| crystal | space group | case | theory | work function Φ [eV] |
|---|---|---|---|---|
| Pd6Cu2Ge | P-62m, No. 189 | (10-10)-oriented surface, thickness t = 18.8 Å | PBEsol | 4.93 |